Rb3K2AgBiSb [R3m] by DFT-LDA → mixing energy relative to Rb3K2AgSb2 and Rb3K2AgBi2 in the R-3m structure 0.590 meV per atom